Within PBE+D3(BJ), an ultrathin sheet of WSTe in #160 (2 layers thick) is found to have a cleavage energy of 0.79 J/m2.